Q: What does r²SCAN+rVV10 give for an α-In2Se3-type monolayer of Al2SSe2 (S-Al-Se-Al-Se from the bottom) (coherent P reversal, clamped lattice, initial state: fourfold metal bottom, sixfold top, s = path length in all-atom coordinates, polar form = fourfold metal below) (remark: not checked against measurements)?
A: The energy along the path relative to s = 0, at s = 4.66 Å is 56.8 meV per 5-atom cell.